[rev-vdW-DF2] Zr2HfS3Te3 (Cm, No. 8), +1.2% biaxial strain in the (001) plane: electronic DOS in a window of about ±0.2 eV centered on the Fermi energy = 0.180 states/eV per atom, strain energy per atom = 2.291 meV/atom, average in-plane stress (tensile positive) = 1.191 GPa